First-principles data

| Compound | Theory | Remark | Energy penalty for substitutional occupancy by Fe relative to its most stable state there [eV] | ΔE$_{int}$ for Fe (interstitial or interstitialcy, relative to the most stable Fe state there) [eV] |
|---|---|---|---|---|
| Fe solute diffusion along the fcc-Al Σ7 (321)/[-111] symmetric tilt GB | PBEsol | the same calculation in r2SCAN missed its lab check | 0.50 | 0.00 |